Calculated properties

RPBE on r2SCAN geometries gives Fe migration by the vacancy mechanism in Al3Sc (Pm-3m) (on Al's site, paired with a vacancy of Al, rich limits set by the pure elements or spontaneous vacancies, ignoring other compounds) (remark: the same calculation in r2SCAN missed its lab check; diffusion in real samples may be far faster) an activation energy of diffusion with equilibrium vacancies, Al-rich of 2.80 eV and an activation energy of diffusion with equilibrium vacancies, Sc-rich of 2.21 eV. RPBE on r2SCAN geometries predicts that Ag diffusion by exchange with a vacancy in CuAl2 (copper dialuminide) (I4/mcm) (on Al's site, paired with a vacancy of Al, rich limits set by the pure elements or spontaneous vacancies, ignoring other compounds) (remark: the same calculation in r2SCAN missed its lab check; diffusion in real samples may be far faster) has an activation energy of diffusion with equilibrium vacancies, Cu-rich of 1.44 eV and an activation energy of diffusion with equilibrium vacancies, Al-rich of 1.66 eV. r²SCAN gives W diffusion by exchange with a vacancy in Ti5Si3 (pentatitanium trisilicide) (P6_3/mcm) (on Ti's site, paired with a vacancy of Ti, rich limits set by the pure elements or spontaneous vacancies, ignoring other compounds) (remark: this method missed its lab check; diffusion in real samples may be far faster) an activation energy of diffusion with equilibrium vacancies, Ti-rich of 6.01 eV and an activation energy of diffusion with equilibrium vacancies, Si-rich of 4.71 eV. r²SCAN predicts that Pt diffusion by exchange with a vacancy in ZrN (zirconium(III) nitride) (Fm-3m) (on N's site, paired with a vacancy of N, rich limits set by the pure elements or spontaneous vacancies, ignoring other compounds) (remark: this method missed its lab check; diffusion in real samples may be far faster) has an activation energy of diffusion with equilibrium vacancies, Zr-rich of 3.39 eV and an activation energy of diffusion with equilibrium vacancies, N-rich of 5.61 eV. r²SCAN gives Cu migration by the vacancy mechanism in MoSi2 (I4/mmm) (on Mo's site, paired with a vacancy of Mo, rich limits set by the pure elements or spontaneous vacancies, ignoring other compounds) (remark: this method missed its lab check; may not be converged with the cell's size; an upper bound; diffusion in real samples may be far faster) an activation energy of diffusion with equilibrium vacancies, Mo-rich of 10.02 eV and an activation energy of diffusion with equilibrium vacancies, Si-rich of 8.61 eV. RPBE on r2SCAN geometries gives Ru diffusion by exchange with a vacancy in CoSi2 (cobalt disilicide) (Fm-3m) (on Co's site, paired with a vacancy of Co, rich limits set by the pure elements or spontaneous vacancies, ignoring other compounds) (remark: the same calculation in r2SCAN missed its lab check; an upper bound; diffusion in real samples may be far faster) an activation energy of diffusion with equilibrium vacancies, Co-rich of 3.99 eV and an activation energy of diffusion with equilibrium vacancies, Si-rich of 2.76 eV. RPBE on r2SCAN geometries gives Ru diffusion by exchange with a vacancy in Ir (iridium) (Fm-3m) (on Ir's site, paired with a vacancy of Ir) (remark: the same calculation in r2SCAN missed its lab check on differences between solutes) a Q with thermal equilibrium vacancies of 4.08 eV and an E_a for diffusion at constant c_v of 2.60 eV. optB86b-vdW on r2SCAN geometries gives Ag migration by the vacancy mechanism in Zr (P63/mmc) (on Zr's site, paired with a vacancy of Zr) (remark: the same calculation in r2SCAN missed its lab check on differences between solutes) a Q with thermal equilibrium vacancies of 2.90 eV and an E_a for diffusion at constant c_v of 0.73 eV. optB86b-vdW on r2SCAN geometries gives Ag diffusion by exchange with a vacancy in TiAl3 (titanium trialuminide) (I4/mmm) (on Al's site, paired with a vacancy of Al, rich limits set by the pure elements or spontaneous vacancies, ignoring other compounds) (remark: the same calculation in r2SCAN missed its lab check; diffusion in real samples may be far faster) an activation energy of diffusion with equilibrium vacancies, Ti-rich of 2.68 eV and an activation energy of diffusion with equilibrium vacancies, Al-rich of 3.21 eV. PBEsol on r2SCAN geometries predicts that Ta migration by the vacancy mechanism in NiAl (Pm-3m) (on Ni's site, paired with a vacancy of Ni, rich limits set by the pure elements or spontaneous vacancies, ignoring other compounds) (remark: the same calculation in r2SCAN missed its lab check; an upper bound; diffusion in real samples may be far faster) has an activation energy of diffusion with equilibrium vacancies, Ni-rich of 3.61 eV and an activation energy of diffusion with equilibrium vacancies, Al-rich of 2.49 eV. RPBE on r2SCAN geometries gives Ge diffusion by exchange with a vacancy in TiSi2 (titanium disilicide) (Fddd) (on Si's site, paired with a vacancy of Si, axes a < b < c, rich limits set by the pure elements or spontaneous vacancies, ignoring other compounds) (remark: the same calculation in r2SCAN missed its lab check; diffusion in real samples may be far faster) an activation energy of diffusion with equilibrium vacancies, Ti-rich of 2.00 eV and an activation energy of diffusion with equilibrium vacancies, Si-rich of 2.77 eV. r²SCAN predicts that Cu migration by the vacancy mechanism in MoP (P-6m2) (on Mo's site, paired with a vacancy of Mo, rich limits set by the pure elements or spontaneous vacancies, ignoring other compounds) (remark: this method missed its lab check; a structure wasn't relaxed in its final electronic state; a saddle isn't fully relaxed; diffusion in real samples may be far faster) has an activation energy of diffusion with equilibrium vacancies, Mo-rich of 5.98 eV and an activation energy of diffusion with equilibrium vacancies, P-rich of 4.57 eV. RPBE on r2SCAN geometries predicts that Mo migration by the vacancy mechanism in Ti2CN (I41/amd) (an ordered alloy, on Ti's site, paired with a vacancy of Ti) (remark: the same calculation in r2SCAN missed its lab check; diffusion in real samples may be far faster) has an activation energy of diffusion with equilibrium vacancies, referenced to bulk Ti of 9.26 eV. optB86b-vdW on r2SCAN geometries gives Ir diffusion by exchange with a vacancy in Rh (metallic rhodium) (Fm-3m) (on Rh's site, paired with a vacancy of Rh) (remark: the same calculation in r2SCAN missed its lab check on differences between solutes) a Q with thermal equilibrium vacancies of 4.28 eV and an E_a for diffusion at constant c_v of 2.23 eV. PBEsol on r2SCAN geometries gives Mo migration by the vacancy mechanism in RuTi (Pm-3m) (on Ti's site, paired with a vacancy of Ti, rich limits set by the pure elements or spontaneous vacancies, ignoring other compounds) (remark: the same calculation in r2SCAN missed its lab check; diffusion in real samples may be far faster) an activation energy of diffusion with equilibrium vacancies, Ru-rich of 5.22 eV and an activation energy of diffusion with equilibrium vacancies, Ti-rich of 6.73 eV. r²SCAN gives Ru diffusion by exchange with a vacancy in MoN (molybdenum mononitride) (Pnma) (on Mo's site, paired with a vacancy of Mo, axes b < c < a, rich limits set by the pure elements or spontaneous vacancies, ignoring other compounds) (remark: this method missed its lab check; the perfect host can distort, which makes this less sure; a lower path may be missing; diffusion in real samples may be far faster) an activation energy of diffusion with equilibrium vacancies, Mo-rich of 3.43 eV and an activation energy of diffusion with equilibrium vacancies, N-rich of 2.40 eV.